Simulation summary

GdSeCl (space group No. 59) by r²SCAN+rVV10 => m_e* along a 4.4 m0, effective electron mass in the b direction 4.5 m0, m_e* along c 25 m0
TlPSe₂S (space group No. 71) by r²SCAN+rVV10 => number of 6s electrons per thallium atom in filled states 1.9, normalized first moment of the occupied Tl 6s projected density of states about the VBM -4.17 eV, number of 6p electrons per thallium atom in filled states 0.9, number of 3p electrons per phosphorus atom in filled states 2.9, number of 4p electrons per selenium atom in filled states 4.4, normalized first moment of the occupied Se 4p projected density of states about the VBM -2.00 eV
La(SH)₃ (space group No. 176) by r2SCAN => volume 18 Å3/atom
elpasolite Cs2NaBiF6 (space group Fm-3m) by r²SCAN shifted to the HSE06 gap => n_∞ 1.59, electronic part of the relative permittivity (ε_el) 2.54, n(589 nm) 1.61, Abbe's number 49, direct absorption onset at α = 1 μm⁻¹ 6.68 eV, calculated blueshift of the absorption onset from the bandgap 0.22 eV